Calculated properties

At the HSE06 level, Ga on As's site next to Te on As's site in zinc-blende GaAs (space group F-43m) (charge 0, spin 1/2, about Cs symmetry, nucleus: Te with 4 Ga at 2.67 to 2.77 Å, part of the defect, 3.94 Å from the atom with the most spin) (remark: the isotropic part lacks core polarization; in a test radical the isotropic part was over 25% off the all-electron value) shows a smallest-magnitude principal value of the ¹²⁵Te hyperfine tensor of -126 MHz, an intermediate-magnitude principal value of the ¹²⁵Te hyperfine tensor of -132 MHz and a principal hyperfine constant A of ¹²⁵Te with the greatest absolute value of -300 MHz.
According to PBEsol on r2SCAN geometries, Zn substituting for Ru in amorphous Ru80P20 (site-averaged) (remark: the same calculation in r2SCAN missed its lab check; a learned potential made the glass; sites were chosen for an easy hop of the host's atom) has an Ea(vacancy hop) − Ea(Ru self-hop), from barrier difference minus vacancy binding of -0.94 eV.
At the r2SCAN on HSE06 geometries level, the Si_Hf-Sc_Hf complex in monoclinic hafnia (charge -2, spin 1/2, about C1 symmetry, nucleus: O with 1 Si at 1.68 Å and 2 Hf at 2.11 to 2.19 Å, 1.68 Å from the atom with the most spin) (remark: in a test radical the isotropic part was over 25% off the all-electron value) shows an isotropic ¹⁷O HFCC of -66.9 MHz and an electron–nuclear dipolar coupling constant T for ¹⁷O (A∥ = A_iso + 2T) of -8.31 MHz.
According to rev-vdW-DF2 on r2SCAN+rVV10 geometries, one He atom in La2Si2O7 with an amorphous structure (remark: not checked against measurements; a learned potential made the glass) has a binding energy at the deepest site in the host (free gas as zero, negative if bound, median across 5 cells) of 0.05 eV.
According to PBEsol on HSE06 geometries, the point defect Ru_Ti in rutile (titania) (charge 0, spin 1, about D2h symmetry, nucleus: Ti with 6 O at 1.91 to 1.99 Å, 3.59 Å from the atom with the most spin, mean of 4 alike) (remark: not checked against measurements) has a ⁴⁷Ti QCC of -16.0 MHz.
At the optB86b-vdW on r2SCAN geometries level, Be solute in titanium disilicide (space group #63) (rich limits from the elemental reference phases or the onset of spontaneous vacancy formation, neglecting secondary compound phases) (remark: not checked against measurements) shows an equilibrium interstitial diffusion activation energy Q in the Ti-rich limit, measured from its lowest-energy site of 4.78 eV and an equilibrium interstitial diffusion activation energy Q in the Si-rich limit, measured from its lowest-energy site of 3.94 eV.
According to HSE06, the Si_C-Cl_C complex in 4H-silicon carbide (4H polytype, charge +2, spin 1/2, on the hexagonal site of C and the quasi-cubic site of C, about Cs symmetry, nucleus: Cl with 4 Si at 2.23 to 2.54 Å, part of the defect, 2.54 Å from the atom with the most spin) (remark: the isotropic part lacks core polarization; in a test radical the isotropic part was over 25% off the all-electron value) has a smallest-magnitude principal value of the ³⁵Cl hyperfine tensor of 64.9 MHz, an intermediate-magnitude principal value of the ³⁵Cl hyperfine tensor of 64.9 MHz and a ³⁵Cl A-tensor eigenvalue with the largest absolute value of 69.4 MHz.
According to LAK on r2SCAN geometries, an In atom (bonded to 5 O at 2.08 to 2.32 Å) (the higher in coupling of 2 such) in amorphous oxide with a metal composition of In:Ga:Zn = 5:1:3 (sample 6, generated by quenching, no defect introduced) (remark: such values missed their lab check, which had only other elements; a learned potential made the glass) has a ¹¹⁵In NMR quadrupolar coupling parameter C_Q of 287 MHz.
According to PBEsol on r2SCAN geometries, interstitial N (0.3 Å outside the electrode's outer plane; nearest its centre are N at 0.0 Å, Ti at 2.0 Å and Ti at 2.1 Å) in a stack of HfO2 (amorphous) contacted on both sides by Ti3AlC(001) (remark: atoms' shifts narrowly missed their lab check; one small model of the interface; the stack's own moments are left out) has an initial-state contribution to the defect-induced O 1s binding-energy shift ΔEB of an individual atom 2.8 Å from the defect center (algebraically lower of 2 distinct shifts at that distance) of -0.27 eV, a defect-induced initial-state O 1s binding-energy shift for one atom 2.8 Å from the defect center (higher-valued of 2 site types at that distance) of -0.06 eV, an initial-state contribution to the defect-induced O 1s binding-energy shift ΔEB of an individual atom 2.9 Å from the defect center (algebraically lower of 2 distinct shifts at that distance) of -0.05 eV, a defect-induced initial-state O 1s binding-energy shift for one atom 2.9 Å from the defect center (higher-valued of 2 site types at that distance) of 0.02 eV, a change in initial-state C 1s binding energy caused by the defect at one atom 3.1 Å from its centre of 0.00 eV and a change in initial-state C 1s binding energy caused by the defect at one atom 3.2 Å from its centre of 0.01 eV.
According to r2SCAN, an O atom (bonded to 2 Ga and 1 Zn; 3.65 Å from the defect) at an O vacancy holding two H (charge 0; as two H on metals; the missing O was bonded to 2 In and 1 Ga; nearest metals Ga at 1.8 Å, In at 2.1 Å, In at 2.5 Å, Ga at 3.0 Å and Zn at 3.0 Å) in amorphous oxide with a metal composition of In:Ga:Zn = 2:3:1 (remark: not checked against measurements; a learned potential made the glass; with the core hole its sign may differ) has an initial-state O 1s core-level binding energy shift relative to the O average in the defect-free film of -0.01 eV and an initial-state O 1s core-level binding energy shift relative to the same atom in the defect-free structure of 0.36 eV.
At the r2SCAN+rVV10//rev-vdW-DF2 level, the reaction Ir(CH2CHCH2)3* → Ir(CH2CHCH2)2(CH2CCH2)* + H* on Ir(111) precovered with 3.1 CH2CHCH2 per nm² (1.61 nm² cell) (remark: the same calculation in rev-vdW-DF2 missed its lab check on clean surfaces' barriers; any barrier to entering the layer is left out) shows a TS energy vs. gas-phase reactant of -0.56 eV.
At the HSE06 (relaxed in HSE06) level, interstitial oxygen in amorphous indium gallium zinc oxide (In:Ga:Zn = 1:3:2) (site whose relaxed q = 0 state is a peroxy group, bonds in Å: first O to Ga 1.88 and Zn 2.05, second O to Zn 2.13 and In 2.21) (remark: a learned potential made the glass; not checked against measurements, and a related check on crystals missed; the RPA puts such levels lower in energy; one site in one model; includes a lasting rearrangement of the glass) shows a transition level ε(0/2-) measured down from the CBM of 1.10 eV.
According to r2SCAN, a free-standing (100) slab, 0.8 nm thick, of copper dialuminide (space group #140) (atomic layers: 8, termination: Al on both faces, as-cut spacing to next Al layer: 1.09 Å, adsorbate: ordered O on top face, coverage: 3.5 atoms/nm²) (remark: this method missed its lab check on elements' work functions; partly reconstructed from the ideal cut) has a (Φ_top + Φ_bottom)/2 of 4.26 eV.
According to HSE06, polar orthorhombic (Pca21) HfO2 with Sr on 6.25% of the cation sites and W on 6.25% of the cation sites (stress-free, one quasi-random Hf28Sr2W2O64 cell, single domain, axis 1 the long one and 3 along the polarization as counted from fluorite) (remark: not checked against measurements) has a second-order elastic constant C11 of 275 GPa, a second-order elastic constant C22 of 373 GPa, a second-order elastic constant C33 of 373 GPa, a second-order elastic constant C23 of 120 GPa, a second-order elastic constant C13 of 79 GPa and a second-order elastic constant C12 of 104 GPa.
According to r2SCAN-D4 on a saddle from the learned potential OrbMol-v2, the gas-phase protolysis Pt(OH)Cl(CO)2 + H2O → Pt(OH)2(CO)2 + HCl (remark: not checked against measurements; DFT didn't confirm this saddle) has an electronic energy of the transition structure in step 1 of the 2-step singlet mechanism referenced to the isolated reactants of 54.1 kJ mol⁻¹ and an electronic energy of the transition structure in step 2 of the 2-step singlet mechanism referenced to the isolated reactants of 44.4 kJ mol⁻¹.
At the r2SCAN+rVV10 level, β-Si3N4(0001) with 6.0 OH and 6.0 NH per nm², after adsorbing 1.3 HF per nm² (1.50 nm² cell) (remark: a rebuilt layer, which a real surface needn't reach; the starting surface has a lower form) shows a mean Bader charge before modification of surface Si bonded to 1 F of the added atoms of 3.22 e, a mean Bader charge of surface Si bonded to 1 added F, after modification of 3.26 e, a ⟨d(Si–N)⟩ of the intact back bonds before modification for surface Si bonded to 1 of the added F atoms of 1.735 Å and a dbb(Si–N), mean over intact back bonds, after modification, surface Si bonded to 1 added F of 1.709 Å.
According to harmonic transition-state theory on r2SCAN+rVV10//rev-vdW-DF2, *CH3OH → *CH3O + *H on Mo(321) predosed with bromine to 6.3 atoms nm⁻² (lateral cell area: 1.11 nm²) (remark: the same calculation in rev-vdW-DF2 missed its lab check on clean surfaces' barriers; any barrier to entering the layer is left out) has a log₁₀ of the reaction probability per gas-surface collision at 300 °C, without blocking by the layer of 0.0.
According to r2SCAN molecular dynamics, one impact of a neutral 25 eV Xe atom on amorphous SiO2 with 4.1 Si-CH3 per nm² (incident along the normal, aimed at a point 0.1 Å from the highest Si atom, on a line that passes 1.28 Å from H 1.7 Å above the top and 1.40 Å from C 0.8 Å above the top, slab at 0 K, depths below the host's highest atom, negative above it) (remark: the total energy wasn't well conserved; one trajectory, not a mean; a learned potential made the glass) has a kinetic energy of the substrate at t = 479.1 fs of 5.89 eV and a kinetic energy of the substrate at t = 519.6 fs of 5.28 eV.
According to rev-vdW-DF2, the band of the S-H stretch of SH bonded to Zn (mixed with the free S-H stretch of hydrogen-bonded SH2 bonded to Zn; one mode per cell) on H2S/zb-ZnS(110) (one molecule per top-layer Zn, 1/3 dissociated into SH and H) (A_cell = 1.2 nm²) (remark: not checked against measurements) has an IR intensity per cell with the field normal to the surface of 0.2 km/mol.
According to r2SCAN on HSE06 geometries, Ca on Ga's site next to Mn on Ga's site in wurtzite GaN (space group P63mc) (charge 0, spin 3/2, about Cs symmetry, nucleus: Ca with 4 N at 2.21 to 2.29 Å, part of the defect, 3.17 Å from the atom with the most spin) (remark: the isotropic part lacks core polarization) has an isotropic ⁴³Ca hyperfine coupling a of -0.69 MHz and an anisotropic ⁴³Ca hyperfine constant b (A∥ = a + 2b) of 0.06 MHz.
According to LC-ωPBE-D3(BJ)/SMD//B3LYP-D4, the aqueous cleavage of the Si-H bond of Si(OH)-H on an edge of a ten-atom cage cut from silicon and capped with H, as on a (100) face (a cluster model of silicon) by water (helped by NH3) (1 M etchant, 3 more waters treated explicitly, associative channel, distinct from the lowest-lying path found) (remark: this method missed its lab check) has a Gibbs free energy barrier at 25 °C (largest rise from the reactants or any preceding minimum) of 76.4 kJ mol⁻¹.
At the PBEsol level, the point defect Br_Si in silicon-I (defect charge +2, spin magnetic moment 1 μB) (remark: from a small supercell, whose images affect the defect strongly) shows a Br self-force constant along the softest principal axis of 1.9 eV/Å², an intermediate principal value of the onsite force-constant tensor Φii of the bromine atom of 1.9 eV/Å² and an on-site force constant of Br along the stiffest direction of 2.5 eV/Å².
At the r2SCAN+rVV10 level, a surface Cu atom (bonded to 9 Cu, and to O of the adsorbate; 0.1 Å above the adsorbate-free surface's top heavy atom) beside intact adsorbed BuPO3H2 on pristine copper (111) substrate (surface coverage 0.67 nm⁻²) shows a shortest Cu–Cu bond length of 2.54 Å, a longest Cu–Cu bond length of 2.57 Å and a Cu–O bond length to the adsorbate of 2.02 Å.
At the r2SCAN+rVV10 level, an unsupported 6-cation-layer (100) slab cleaved from ferroelectric o-HfO2 (Pca21) (polarization axis c, 1×2 in-plane supercell, no surface passivation, 2 Hf replaced by Al plus 1 O vacancy per 51 Å², substitution in the cation layer nearest the surface) (remark: not checked against measurements; the doped film is only metastable) shows an average bond-vector distortion on doping, cation layer 1 counted from the dopant side of 0.68 Å, an average bond-vector distortion on doping, cation layer 2 counted from the dopant side of 0.16 Å, an average bond-vector distortion on doping, cation layer 3 counted from the dopant side of 0.05 Å, an average bond-vector distortion on doping, cation layer 4 counted from the dopant side of 0.02 Å, an average bond-vector distortion on doping, cation layer 5 counted from the dopant side of 0.01 Å and an average bond-vector distortion on doping, cation layer 6 counted from the dopant side of 0.01 Å.
At the optB88-vdW//rev-vdW-DF2 level, the reaction SiH2OC(CF3)(CHC(CF3)(O))* → SiHOC(CF3)(CHC(CF3)(O))* + H* on Rh(100) (remark: not checked against measurements) shows a ΔEr (each adsorbed species calculated separately) of -0.82 eV.
According to HSE06 on r2SCAN geometries, an O atom (bonded to 1 Ga and 3 Zn; 3.27 Å from the defect) at an O vacancy holding one H (charge -1; as H on metal; the missing O was bonded to 1 Ga and 2 Zn; nearest metals Ga at 1.6 Å, Zn at 1.7 Å, Zn at 2.3 Å, Zn at 3.1 Å and Zn at 3.2 Å) in amorphous oxide with a metal composition of In:Ga:Zn = 1:1:4 (remark: such values missed their lab check; a learned potential made the glass; metals trap two of the electrons, and in HSE06 such forms are almost never as stable as charge +1) has an electric quadrupole coupling constant C_Q of the O-17 nucleus of -3.32 MHz.
At the r2SCAN+rVV10 level, an MFM capacitor at 0 V (ferroelectric: tetragonal P4mm PbZr0.5Ti0.5O3 (001), both electrodes: V (001)) (17 cation planes thick, ending in (Zr,Ti)O2, ordered alloy, bcc V strained to fit the film, abrupt single-domain model) (remark: not checked against measurements; the electrode is strained by up to 5.3%; carriers spilled into the film in r2SCAN+rVV10, so barriers and fields reflect a pinned band edge, not the interface) shows an electric field across the film thickness (negative when opposing the polarisation) of -0.7 MV/cm.
According to r2SCAN, interstitial H (charge -1) in amorphous oxide with a metal composition of In:Ga:Zn = 4:2:3 (remark: not checked against measurements; a learned potential made the glass; with the core hole its sign may differ; some sites include a lasting rearrangement of the glass; most sites probably have a lower form) has a spread (1σ) of the initial-state O 1s BE shift among 24 sites, each the average over O atoms within 4 Å of the defect, relative to the same atoms in the defect-free structure of 0.08 eV.
According to r2SCAN+rVV10, a surface Ge atom (bonded to 3 Ge, and to F of the adsorbate; 0.1 Å below the adsorbate-free surface's top heavy atom) beside reacted F2 (split into HF (with H from the slab, with no bond to the surface) and F (on Ge)) on H/Ge(100)-(2×1) (1 ML, one H per dimer atom) (surface coverage 0.78 nm⁻²) (remark: other products may be lower) has a shortest Ge–Ge bond length of 2.44 Å, a longest Ge–Ge bond length of 2.50 Å and a Ge–F bond length to the adsorbate of 1.81 Å.
At the RPBE//rev-vdW-DF2 level, MoF6 adsorbed on Si-terminated Mo3Si(110) precovered with 14.8 H per nm² (1.35 nm² cell) (remark: the same calculation in rev-vdW-DF2 missed its lab check on clean surfaces) shows a surface binding energy of the adsorbate, Eb (negative if bound) of -0.92 eV and a change in adsorbate binding energy from the clean surface (positive = weakened, negative = strengthened) of 0.34 eV.
According to optB86b-vdW on r2SCAN geometries, the point defect Ca_Pd in palladium silicide (space group #189) (lowest-energy inequivalent site, rich limits bounded by the elemental phases or spontaneous vacancy formation, competing compounds not considered) (remark: not checked against measurements) has a dissolution energy of Ca from bulk Ca (Pd-rich) of -0.11 eV and a dissolution energy of Ca from bulk Ca (Si-rich) of -1.12 eV.
At the HSE06 + one-dimensional multiphonon theory level, the Zn_Ga-Sn_In complex in IGZO (space group #10) (cations ordered, In site, first shell of 6 O with mean distance 2.19 Å, m_tot = 1 μB at q = +1 and 0 μB at q = 0) (remark: other routes probably dominate; such values missed their lab check badly, and real capture can be far faster) shows a σn(T = 300 K) for direct multiphonon capture of an electron at a defect of charge +1 of 2.5e-22 cm², a σn(T = 150 K) for direct multiphonon capture of an electron at a defect of charge +1 of 9.2e-24 cm², a σn(T = 450 K) for direct multiphonon capture of an electron at a defect of charge +1 of 3.1e-21 cm², a nonradiative electron capture coefficient at 300 K, direct multiphonon emission, for a center initially in charge state +1 of 5.8e-15 cm³/s and an Ea of the electron capture cross section around 300 K, defect initially in charge state +1 of 0.16 eV.